Calculated properties

[HSE06 ΔSCF on r2SCAN+rVV10 geometries] bare monoclinic ZrO2(-111), surface Zr atom (bonded to 6 O, and to C of the adsorbate; 0.8 Å below the adsorbate-free surface's top heavy atom) beside intact adsorbed AlEt3, coverage 0.75 per nm² (remark: its lab check passed, but had no case like this; its calibration, in a metal, may not carry over; less sure for a transition metal in a compound): core-level Zr 3d5/2 binding energy (from the vacuum level of the adsorbate-free surface, calibrated to one measured line) = 186.77 eV
[rev-vdW-DF2] reaction Ti(CH3)2Cp2* → Ti(CH2)(CH3)Cp2* + H* on Si-terminated C54-TiSi2(111) precovered with 2.8 (Cp) per nm², cell cross-section 1.82 nm^2 (remark: this method missed its lab check on clean surfaces' barriers; the layer rearranges into a higher form than its reference, and a lower one may exist; any barrier to entering the layer is left out): energy of the transition state relative to the gas-phase reactant = 0.29 eV
[r2SCAN with a full core hole] amorphous In-Ga oxide (In:Ga = 1:2), O atom (of a hydroxyl; neighbours Ga at 1.87 Å (which has 5 O), In at 2.18 Å (6 O); H at 0.984 Å; 0.98 Å from the defect) at interstitial H (charge +1; as a hydroxyl; nearest metals Ga at 2.5 Å, Ga at 2.6 Å, In at 2.7 Å, Ga at 2.7 Å and In at 2.9 Å) (remark: such values missed their lab check; a learned potential made the glass; includes a lasting rearrangement of the glass): shift of the onset of the O K-edge absorption (relative to the same atom without the defect) = 1.17 eV, shift of the centroid of the O K-edge absorption (relative to the same atom without the defect) = 1.25 eV
[r2SCAN+rVV10] 5-atom Mg nanocluster on the (101) face of α-cristobalite SiO2 carrying 2.4 Me3SiO groups/nm² and 2.4 OH groups/nm², lowest-energy 3D or upright configuration (remark: may include a change of the surface itself; an atom lies within the surface): shortest Mg-Mg distance within the cluster = 2.98 Å, shortest distance to a surface O atom = 2.16 Å, net Bader charge on the cluster = 0.39 e, net Hirshfeld spin moment on the cluster = 0.1 μB, adhesion energy against the free cluster frozen in this shape (positive if bound) = 0.76 eV
[transition-state theory with Eckart tunneling on CCSD(T)//ωB97X-D3(BJ)] gas-phase conversion of Al(CH3)2Cl to Al(CH3)2Br via protonolysis by HBr with release of HCl (remark: the same calculation in ωB97M-V missed its lab check on rates; overstated, as the saddle lies below the reactants; its basis overbinds saddles with such heavy atoms, so the barrier is probably too low): log10 of the rate constant in cm³ molecule⁻¹ s⁻¹ (100 °C, high-pressure limit) = -13.2, log10 of the rate constant in cm³ molecule⁻¹ s⁻¹ (200 °C, high-pressure limit) = -13.2, log10 of the rate constant in cm³ molecule⁻¹ s⁻¹ (300 °C, high-pressure limit) = -13.2, log10 of the rate constant in cm³ molecule⁻¹ s⁻¹ (400 °C, high-pressure limit) = -13.1
[optB86b-vdW] a 5-layer stack of MoS2 in AbA BcB AbA CaC AbA stacking, sites lettered from the bottom, anions in capitals (remark: not checked against measurements; this method probably binds layers somewhat too strongly): interlayer binding energy (per interface) = 25.23 meV/Å²
[r2SCAN-D4//ωB97X-D3(BJ)] gas-phase dissociative ionization e⁻ + MnCp(CO)(SMe2) → Mn(CO)(SMe2) + Cp⁺ + 2 e⁻ (remark: not checked against measurements): thermochemical threshold energy at 0 K = 11.89 eV
[DD-PBE0 on HSE06 geometries] wurtzite AlN, (Ca_Al–Si_Al) defect complex, charge +1, spin 1/2, about C1 symmetry, nucleus: N with 4 Al at 1.86 to 1.91 Å, 2.79 Å from the atom with the most spin: isotropic ¹⁴N hyperfine coupling a = 3.66 MHz, axial ¹⁴N hyperfine coupling b (A∥ = a + 2b) = 3.52 MHz, quadrupole coupling eQVzz/h of ¹⁴N = -0.10 MHz, net spin on the atom (in its Voronoi cell) = 0.061 electrons
[PBEsol on HSE06 geometries] rock-salt MgO, (N_O–Ti_Mg) defect complex, charge +2, spin 1/2, about C2v symmetry, nucleus: Ti with 5 O at 1.98 to 2.01 Å and 1 N at 2.00 Å, part of the defect, 2.0 Å from the atom with the most spin: net spin on the atom (in its Voronoi cell) = -0.016 electrons
[rev-vdW-DF2] transition state for diffusion of O into the N-terminated ε-TaN(10-11) surface, O coverage 4.8 nm⁻² (4 per cell), least strongly bound atom between its lowest-energy surface and subsurface (depth ≤ 2.15 Å) sites, others stay on the surface (remark: the saddle leads to a state with a displaced host atom; the saddle leads to a state with another adatom moved): height of O above the clean surface's top atoms = 0.10 Å, distance from O to the nearest Ta = 1.97 Å, distance from O to the nearest N = 2.34 Å, distance from O to the nearest other O of the layer = 2.79 Å, Bader charge of O = -1.08 e
[DD-RSH-CAM] ordered Mg0.75Cd0.25Te (P-43m, cubic), Sb_Mg, atomically ordered alloy: zero phonon line (hole capture at charge 0) = 2.02 eV, relaxation energy (hole capture at charge 0) = 0.84 eV, mean phonon energy (hole capture at charge 0) = 12 meV, lower bound on the Huang Rhys factor (hole capture at charge 0) = 69.1, classical barrier to nonradiative capture (hole capture at charge 0) = 0.41 eV, emission peak if radiative (hole capture at charge 0) = 1.17 eV
[r2SCAN+rVV10//rev-vdW-DF2] reaction HfH(cyclo[CCHCHCHCH])(Cp)* → HfH(Cp)* + cyclo[CCHCHCHCH]* on Hf/N-terminated HfN(100) (remark: this method puts whole depositions too far uphill): reaction energy (each species adsorbed separately) = 0.98 eV
[PBEsol] Ta72Si18N10 (amorphous), melted and then quenched (remark: a learned potential made the glass): density = 14.3 g/cm³
[HSE06 on r2SCAN+rVV10 geometries] (Li, Ta)-codoped GaN in the rocksalt structure (12.5% and 12.5% of cation sites, respectively), σ = 0, single SQS configuration, Ga36Li6Ta6N48 (remark: not checked against measurements): highest filled level relative to the wurtzite phase's (aligned at the anions) = -0.95 eV, lowest empty level relative to the wurtzite phase's (aligned at the anions) = 0.39 eV
[PBEsol (partly with r2SCAN force constants) + T-matrix and Boltzmann transport] w-InN, C_In, +1 charge state, C relaxed off-center, excluding scattering by free carriers, orientationally averaged (remark: the same calculation in r2SCAN missed its lab check on dopants that give free carriers; the defect's scattering is probably a little low; rough, as it's largely extrapolated to long waves; from a small supercell, whose images affect the defect strongly; the host's gap nearly or wholly closes in this functional): lattice thermal conductivity at 300 K (1e21 defects/cm³) = 7.14 W/(m K)
[RPBE//rev-vdW-DF2] elementary step H2* → 2H* on Mo(110) in the presence of 1.7 acac* per nm², 1.75 nm² cell, acac: acetylacetonate (remark: the search may have missed a lower arrangement of the layer): activation barrier from the adsorbed reactant = 0.08 eV, reverse activation barrier from the separately adsorbed products = 1.27 eV, energy of the transition state relative to the gas-phase reactant = -0.09 eV
[optB88-vdW//rev-vdW-DF2] reaction Ru(dmbd)(CO)3* → Ru(CH3C(CH2)C(CH2)CH2)(CO)3* + H* on Ru(10-15) precovered with 1.2 dmbd per nm², 1.69 nm² cell, dmbd: 2,3-dimethylbutadiene (remark: the same calculation in rev-vdW-DF2 missed its lab check on clean surfaces' barriers; an adsorbed state may be short-lived): activation barrier from the adsorbed reactant = 1.05 eV
[PBEsol (partly with r2SCAN force constants) + T-matrix and Boltzmann transport] β-Ga2O3 (C2/m), interstitial Zn, charge +2, no free-carrier scattering, averaged over directions (remark: the same calculation in r2SCAN missed its lab check on dopants that give free carriers; the defect's scattering is probably a little low): threshold defect concentration (lowering the lattice thermal conductivity at 300 K by 10%) = 2.3e+19 cm⁻³, threshold defect concentration (lowering the lattice thermal conductivity at 300 K by 50%) = 3.9e+20 cm⁻³
[HSE06 on r2SCAN geometries] amorphous phase of In-Ga-Zn-O with 3:2:1 cation stoichiometry, In atom (bonded to 5 O at 2.05 to 2.27 Å), no defects, quench #4 (remark: such values missed their lab check, which had only other elements; a learned potential made the glass): quadrupole coupling C_Q of ¹¹⁵In = 159 MHz
[ωB97M-V/SMD//B3LYP-D4] the aqueous cleavage of the Si-O bond of SiF3-OAl(OH)2(H2O) (a cluster model of a silicate of Al) by F⁻, 3 further explicit waters, etchant at 1 mol/L, associative path (remark: this method missed its lab check; includes the metal's uptake of water; the metal may hold too few waters; forms with a further bridge, which can be much lower, were left out): Gibbs energy of the third intermediate relative to the separated reactants (adduct, 25 °C) = -30.1 kJ/mol, Gibbs energy of the fourth intermediate relative to the separated reactants (adduct, 25 °C) = -21.9 kJ/mol, Gibbs energy of the fifth transition state relative to the separated reactants (Si-O breaks, 25 °C) = 0.4 kJ/mol, Gibbs energy of the product complex relative to the separated reactants (25 °C) = -17.4 kJ/mol
[harmonic transition-state theory on RPBE//rev-vdW-DF2] reaction SiH3CH3* → CH3* + SiH3* on Si-terminated IrSi(011) (axes b < a < c) precovered with 5.1 F per nm², cell cross-section 1.57 nm^2 (remark: the barrier may be too high, as the path starts above the reactants' lowest state; the surface itself rearranges; the layer rearranges into a higher form than its reference, and a lower one may exist): log10 of the backward rate constant in s⁻¹ (300 °C, per site at unit coverages) = -17.1, log10 of the reaction probability per collision from the gas (300 °C, if the layer doesn't block it) = -32.8
[ωB97M-V//ωB97X-D3(BJ)] the gas-phase protolysis ScCp2Cl + CH3OH → Sc(CH3O)CpCl + CpH (remark: this method missed its lab check on transition metals' reaction enthalpies): reaction enthalpy at 298 K = 31.6 kJ/mol, Gibbs energy of reaction at 100 °C and 1 bar = 23.8 kJ/mol, Gibbs energy of reaction at 200 °C and 1 bar = 22.5 kJ/mol, Gibbs energy of reaction at 300 °C and 1 bar = 21.3 kJ/mol, Gibbs energy of reaction at 400 °C and 1 bar = 20.3 kJ/mol
[PBEsol on HSE06 geometries] rutile O2Sn, Os_Sn, charge +1, spin 3/2, about D2h symmetry, nucleus: Sn with 6 O at 2.05 to 2.13 Å, 3.74 Å from the atom with the most spin, mean of 4 alike (remark: the isotropic part lacks core polarization): isotropic ¹¹⁹Sn hyperfine coupling a = -24.7 MHz, axial ¹¹⁹Sn hyperfine coupling b (A∥ = a + 2b) = -1.69 MHz
[r2SCAN + T-matrix and Boltzmann transport] diamond cubic Si (Fd-3m, cubic), Br_Si, charge state +2, 1 unpaired electron, free-carrier scattering neglected, defect concentration 1 × 10²⁰ cm⁻³ (remark: this method missed its lab check on dopants that give free carriers; leaves out scattering by the defect's spin or reorientation; rough, as an atom is too loosely held to be harmonic): mean phonon-defect scattering rate from the force-constant change alone (1 THz) = 0.81 ns⁻¹, mean phonon-defect scattering rate from the force-constant change alone (1.5 THz) = 5.5 ns⁻¹, mean phonon-defect scattering rate from the force-constant change alone (2 THz) = 37 ns⁻¹, mean phonon-defect scattering rate from the force-constant change alone (3 THz) = 83 ns⁻¹, mean phonon-defect scattering rate from the force-constant change alone (4 THz) = 160 ns⁻¹, mean phonon-defect scattering rate from the force-constant change alone (6 THz) = 89 ns⁻¹
[RPBE//rev-vdW-DF2] CH2CCCCH* dissociation into CH2CCC* and CH* on the Co/Si-terminated CoSi2(110) surface (remark: the surface itself rearranges): activation barrier from the adsorbed reactant = 1.16 eV
[HSE06 on r2SCAN geometries] amorphous In-Zn oxide (In:Zn = 1:1), O atom (bonded to 2 In and 1 Zn; 2.79 Å from the defect) at an O vacancy holding two H (charge 0; as two H on metals; the missing O was bonded to 3 In; nearest metals In at 1.9 Å, In at 2.3 Å, In at 2.4 Å, Zn at 3.2 Å and Zn at 3.3 Å) (remark: such values missed their lab check; a learned potential made the glass; includes a lasting rearrangement of the glass): quadrupole coupling C_Q of ¹⁷O = 5.49 MHz
[LAK with a full core hole on r2SCAN geometries] amorphous phase of In-Ga-Zn-O with 2:1:3 cation stoichiometry, O atom (neighbours In at 2.11 Å (which has 5 O), In at 2.17 Å (6 O), In at 2.17 Å (6 O), In at 2.22 Å (6 O)), non-defective cell, melt-quench realization 7, spectrum broadened by 1 eV, photon energies calibrated using the experimental ZnO peak (remark: not checked against measurements; a learned potential made the glass): peak cross-section of the O K-edge absorption (1st of 3 peaks) = 0.93 Mb, peak cross-section of the O K-edge absorption (2nd of 3 peaks) = 0.59 Mb, peak cross-section of the O K-edge absorption (3rd of 3 peaks) = 1.00 Mb
[PBEsol] Ir (Fm-3m, cubic), randomly distributed Re_Ir substitutional defects, concentration of 2.9 per 100 host sites: density of states at the Fermi level = 0.87 states/(eV atom)
[r2SCAN+rVV10] β-phase Si3N4 (0001) surface with areal densities of 6.0 NH2/nm² and 6.0 NH/nm², band of the rock of CH3 bonded to N (the 3rd highest in wavenumber of 3 such; 2 modes per cell) at the reacting site after the step N-Hf(NH2)(NMe2)2* + NH3 → N-Hf(NH2)2(NMe2)* + HNMe2 (earlier: Hf(NMe2)4 binds at N-H and loses NMe2 as HNMe2, then NH3 replaces the grafted group's NMe2 with NH2, releasing HNMe2), supercell cross-section 1.5 nm² (remark: not checked against measurements; the product may have lower forms): infrared intensity (per cell, field normal to the surface) = 0.2 km/mol
[optB88-vdW//rev-vdW-DF2] RhCl(CO)2 adsorbed on the C2H5-precovered (4.0 nm⁻²), Al/Rh-terminated RhAl(110) surface, cell cross-section 1.01 nm^2 (remark: the same calculation in rev-vdW-DF2 missed its lab check on clean surfaces; an adsorbed state may be short-lived; it may split as it lands): change in adsorption energy from the clean surface (positive if weaker) = 0.28 eV
[r2SCAN-D4/SMD//B3LYP-D4] aqueous cleavage of the Si-H bond of SiH-H on an edge of a ten-atom cage cut from silicon and capped with H, as on a (100) face (a cluster model of silicon) by acid hydrolysis with H3O⁺, 3 additional explicit water molecules, 1 M etchant, direct pathway without adduct formation (remark: this method missed its lab check; probably too high, as the hydronium must stay beside the bond): Gibbs energy of the reactant complex relative to the separated reactants (25 °C) = 35.7 kJ/mol, Gibbs energy of the transition state relative to the separated reactants (Si-O forms, Si-H breaks and 2 H transfers, 25 °C) = 126.1 kJ/mol, Gibbs energy of the product complex relative to the separated reactants (25 °C) = -8.5 kJ/mol
[PBEsol on r2SCAN+rVV10 geometries] 180° domain wall on (110) in ferroelectric orthorhombic Pca2_1 Hf0.5Zr0.5O2 with Gd substituted for Hf at the wall, reversed tetragonal distortion with in-register polar layers, layered cation order alternating along c, q = -1, site (0, 0, 0) of the nonpolar parent cell, 74 Å² of wall per defect, wall motion via oxygen crossing the cation plane (remark: not checked against measurements; depends on the cell's width; uncorrected for its images' field, which can attract the wall): highest overall climb for the wall to pass the defect (easier direction) = 0.320 eV, highest overall climb for the wall to pass the defect (harder direction) = 0.366 eV